Computed values

Formula & Symmetry & Method & Calculated band gap [eV] \\
\hline
PbSnTe$_2$ & R$\bar{3}$m & HSE06 with spin-orbit coupling & 0.1 \\
Be$_4$Te$_3$Se & P$\bar{4}$m2 & HSE06 & 2.6 \\
TiWP2 & P-6m2 & r²SCAN & 0.0 \\
palladium pyrophosphate & C2/c & GW (G₀W₀@HSE06) & 4.3 \\
Tl2MnSnTe4 & I-42m & HSE06 & 0.9 \\
SnVO$_4$ & I4$_1$md & HSE06 & 2.6 \\
K$_4$CdP$_2$ & R$\bar{3}$m & HSE06 & 1.5 \\
M-LiTa$_3$O$_8$ & - & evGW0 & 5.6 \\